Mo2C (space group Pbcn), B migration by the interstitial mechanism | PBEsol on rescaled r2SCAN geometries (remark: not checked against measurements) | classical migration barrier in the [001] direction (no zero-point correction): 2.26 eV | diffusion barrier along [001] with r2SCAN zero-point correction: 2.23 eV